Calculations on 6H-CaAlSi [P63/mmc] (structure optimized with r2SCAN) with PBEsol + Boltzmann transport with a constant mean free path (remark: the same calculation in r2SCAN missed its lab check; the mean Hall coefficient's sign depends on the scattering that is assumed; so anisotropic that a polycrystal's value can lie far from the mean) yield an ordinary weak-field Hall coefficient at 295 K (negative if electron-like) (field along a) of 0.704 ×10⁻¹⁰ m³/C, an ordinary weak-field Hall coefficient at 295 K (negative if electron-like) (field along c) of -1.15 ×10⁻¹⁰ m³/C and an ordinary weak-field Hall coefficient at 295 K (negative if electron-like) (averaged over directions) of 0.086 ×10⁻¹⁰ m³/C. With r2SCAN, we obtain for the O–Pt complex (O_i–Pt_Si) in diamond cubic Si [Fd-3m] (charge +1, Cs symmetry, local vibrational mode: the 2nd highest of 2, mostly of atoms other than the defect's O) a harmonic wavenumber of 608 cm-1 and a harmonic wavenumber (64-site cell, one k-point) of 607 cm-1. With PBE0-D3(BJ) on r2SCAN+rVV10 geometries, we obtain for the reaction C=C + HF → C(F)-CH of one molecule with one C=C bond in a-C:H with a hydrogen content of 36 at.% (simulation cell C96H54) (3-bond average, typical sites) (remark: barely checked against measurements; the glass is a bond-switching model; probably about 0.2 eV too low, to judge by coupled cluster on molecules) a transition-state energy (relative to the free gas and the empty glass) of 2.04 eV and an activation barrier (from the molecule's lowest state beside the bond) of 1.91 eV. Calculations on tetragonal (P42/nmc) HfO2 (clamped to the polar phase's (111) plane at +1% biaxial strain, in its own lowest orientation) with r2SCAN+rVV10 (remark: this method missed its lab check) yield an energy relative to the polar Pca21 film of 77.7 meV per formula unit. Calculations on the reaction Y* + F* + HCOOH(g) → Y(HCOO)* + HF(g) at a top Y atom (originally bonded to 3 O and 3 F) on F-terminated bixbyite Y2O3(111) (3.1 F nm⁻²) (surface unit cell of 1.94 nm²) with rev-vdW-DF2//r2SCAN+rVV10 (remark: not checked against measurements; a state may be metastable) yield a reaction energy of the ligand's uptake of 0.23 eV. With r2SCAN+rVV10, we obtain for a wurtzite-type GaN(0001) capacitor with N-terminated NbN(111) electrodes at zero bias (8 cation planes thick, rock-salt NbN strained to fit the film, abrupt single-domain model, at the interface that the polarization points away from) (remark: not checked against measurements) a distance from the film's outermost cations to the electrode's first plane of 2.44 Å, a buckling of the electrode's first plane of 0.00 Å, a Bader charge of the nearer half of the electrode of 2.70 e/nm², a mean Bader charge of the film's outermost N of -1.50 e and a greatest height of the film's N beyond its outermost cations of 0.64 Å. Calculations on an a-HfO2 dielectric layer contacted on both sides by TaN(001) (the stack's interface 1) with LAK (remark: one small model of the interface; the same calculation in HSE06 failed its lab check) yield an electron barrier from the Fermi level to the oxide's CBM of 0.94 eV. Calculations on the gas-phase ligand exchange SiHCl3 + SiH(CH3)3 → SiH2Cl2 + SiCl(CH3)3 with ωB97M-V//ωB97X-D3(BJ) (remark: not checked against measurements) yield a reaction enthalpy at 298 K of -21.1 kJ/mol, a Gibbs energy of reaction at 100 °C and 1 bar of -22.5 kJ/mol, a Gibbs energy of reaction at 200 °C and 1 bar of -22.9 kJ/mol, a Gibbs energy of reaction at 300 °C and 1 bar of -23.3 kJ/mol and a Gibbs energy of reaction at 400 °C and 1 bar of -23.7 kJ/mol. Calculations on the gas-phase ion-pair formation e⁻ + Ga(allyl)Me → Ga(allyl)⁺ + CH3⁻ + e⁻ with PBE0-D3(BJ)//ωB97X-D3(BJ) (remark: not checked against measurements) yield a thermochemical threshold energy at 0 K of 8.49 eV. Calculations on an I atom (bonded to Si, and to Ga of the surface) of intact adsorbed SiH2I2 on bare, unpassivated amorphous InGaZnO4 (coverage = 0.86/nm2) with HSE06 ΔSCF on r2SCAN+rVV10 geometries (remark: its lab check passed, but had no case like this; one small patch, and a learned potential made the glass; at best metastable, as a reacted form is lower) yield a core-level I 3d5/2 binding energy (from the vacuum level of the adsorbate-free surface, calibrated to one measured line) of 625.55 eV. With transition-state theory on r2SCAN+rVV10, we obtain for butyltrihydroxysilane adsorbed on OH-terminated amorphous SiO2 (4.1 OH nm⁻²) (1.45 nm² surface unit cell) (remark: not checked against measurements; one patch of a glass that a learned potential made; the slab has a lower form) a Arrhenius activation energy of molecular desorption (250 °C) of 1.28 eV, a log10 of the prefactor of molecular desorption in s⁻¹ (250 °C) of 20.2, a log10 of the rate constant of molecular desorption in s⁻¹ (150 °C) of 4.9, a log10 of the rate constant of molecular desorption in s⁻¹ (250 °C) of 7.9, a log10 of the rate constant of molecular desorption in s⁻¹ (350 °C) of 9.8 and a log10 of the rate constant of molecular desorption in s⁻¹ (450 °C) of 11.2. With PBE0-D3(BJ)/SMD//B3LYP-D4, we obtain for the breaking of the Si-N bond by F⁻(aq) in silicon nitride modeled as the cluster Si(OH)3-N(SiH3)2 (associative attack at 1 molar etchant, with 3 more water molecules included explicitly) (remark: this method missed its lab check; in ωB97M-V/SMD it lies below a neighboring minimum, so is no barrier from that side) a Gibbs energy of the third transition state relative to the separated reactants (Si-N breaks and H transfer, 25 °C) of 78.7 kJ/mol.